DFT results

| formula | space group | system | functional | remark | result |
|---|---|---|---|---|---|
| Ba3CdTa2O9 | P-3m1 | under biaxial strain of +1.5% in the (0001) plane | DFT (PBE) | - | relative change in the (0001) interplanar spacing -1.117 % |
| In2CO | Fd-3m | - | MACE-MPA-0 (machine-learned potential) | - | volume per atom 14.0 A^3/atom |
| ordered NiSi0.25Ge0.75 | Cm | [100] axis strained uniaxially by -0.8% | DFT (PBEsol) | - | cell length a 11.47 Å; unit-cell parameter b 3.727 Å; unit-cell parameter c 4.880 Å; density 7.799 g/cc; mean nearest-neighbour distance 2.374 Å; shortest bond length from Si to its first coordination sphere 2.323 Å |
| CuAu-ordered GaP0.5As0.5 | - | - | DFT (PBE) | - | arithmetic mean of the Voigt and Reuss shear moduli 45.93 GPa; E_VRH 112.7 GPa; elastic stiffness coefficient c11 138.1 GPa; elastic stiffness coefficient c12 21.12 GPa; elastic stiffness coefficient c13 46.66 GPa |
| NaAuO | P4/mmm | - | WC | - | ΔHf -0.72 eV per atom |
| RuIrSi4 | P4/mmm | - | DFT (PBE) | - | cell length a 3.899 Å; unit-cell parameter c 6.085 Å; density 7.282 g/cc; mean nearest-neighbour distance 2.467 Å; shortest bond length from Ru to its first coordination sphere 2.464 Å; distance from Ru to its farthest first-shell neighbor 2.464 Å |
| ordered PtGe0.375Si0.625 | Pm | under biaxial strain of -0.5% in the (001) plane | DFT (PBE) | - | cell length a 5.685 Å; unit-cell parameter b 3.644 Å; unit-cell parameter c 12.23 Å; density 12.58 g/cc; mean nearest-neighbour distance 2.449 Å; shortest bond length from Si to its first coordination sphere 2.408 Å |
| ordered In0.6Al0.4P | R3m | under biaxial strain of +1.2% in the (0001) plane | DFT-LDA | - | average electron effective mass 0.09 mₑ |
| SnPtSe4 | - | two-dimensional structure | DFT (PBEsol) | - | valence band maximum below the vacuum level 5.53 eV |
| NbW3S2Se6 | P3m1 | - | r²SCAN+D3(BJ) | - | volume per atom 20.1 A^3/atom |
| TiWN2 | P-6m2 | under biaxial strain of +1% in the (0001) plane | DFT (PBEsol) | - | relative change in the (0001) interplanar spacing -0.645 % |
| Pb2SnSe2Te | I4mm | - | DFT (PBEsol) | - | lowest zone-center optical phonon frequency (negative if imaginary) -47.26 1/cm |
| InNa2AgO2 | I4mm | - | DFT (PBEsol) | - | density 4.936 g/cc; mean nearest-neighbour distance 2.119 Å; cell length a 4.521 Å; unit-cell parameter c 9.895 Å; mean distance between the In site and its first-shell neighbors 2.140 Å |
| ordered Sn0.375Si0.625 | R3m | under biaxial strain of -1% in the (0001) plane | DFT (PBE) | - | calculated band gap 0.00 eV |
| BaSrSb4O12 | P2/m | - | RPBE | doubtful: it includes the strain energy of another functional's geometry | ΔHf -1.74 eV per atom |
| Hf2MoN3 | Immm | pressure: 12 GPa | r2SCAN meta-GGA | - | volume per atom 10.7 A^3/atom |